Simulation summary

Within r²SCAN, an isolated Sn impurity in MnCo$_{2}$Ga$_{8}$ intermetallic (Cmmm) (remark: it replaces Ga; with a chemical potential of -0.08 eV for the replaced atom) is found to have a heat of solution from its element of 0.21 eV. Within r²SCAN, the (100) facet of Sr$_{2}$CuF$_{6}$ (strontium copper fluoride) (Cmce) (terminated by a half-occupied layer of Cu, with 2 F beneath) is found to have an outer atoms move out from slab middle (Cu) of -0.99 Å. Within r2SCAN+U, the (001) facet of Ca$_{3}$Mn$_{2}$O$_{6}$ (calcium manganese oxide) (I4/mmm) (O-terminated, with Ca beneath) is found to have a filled surface states above valence top of 0.36 eV and a tensile surface stress averaged over directions of 1.6 N/m. The (110) facet of CuMn$_{2}$O$_{4}$ (copper manganese oxide) (I4$_{1}$/amd) (Cu-terminated, with 2 O beneath) was studied in r²SCAN, where its work function equals 4.79 eV.